DFT results

Q: What does Boltzmann equation in PET-MAD (on a structure that the potential relaxed and DFT didn't) give for YNb₃O₆ [P-62m] (temperature: 600)?
A: The free path beyond which half of the heat is carried at 600 K by the Boltzmann equation in a learned potential is 26.5 nm.

Task: estimate the Boltzmann equation in PET-MAD (on a structure that the potential relaxed and DFT didn't) result for tetragonal barium molybdate (temperature: 600).
Answer: free path beyond which half of the heat is carried at 600 K by the Boltzmann equation in a learned potential 7.0 nm